Compound; Symmetry; Case; Functional; Result
orthorhombic CoSi₂Y(110) slab; Cmcm, no. 63; top layer Y, then Si; r²SCAN; E_surf 1.65 J m⁻²
tetragonal Ga₃SnSr₂Zn₄(112) slab; P4̄m2, no. 115; top layer Ga, then Zn; r²SCAN; azimuthally averaged tensile surface stress 0.6 N/m
monoclinic Cu₂Ga₂S₃Te; C2, no. 5; N-for-Te substitution; r2SCAN with HSE06 band edges; "(-1/0) charge transition level above the VBM 0.05 eV; (-1/0) charge transition level below the CBM 1.72 eV"
β-Ga₂O₃; C2/m, no. 12; C-for-O substitution adjacent to a Ca-for-Ga substitution; r²SCAN; "metastable (-1/0) charge transition level above the VBM 3.11 eV; metastable (-2/-1) charge transition level above the VBM 2.38 eV"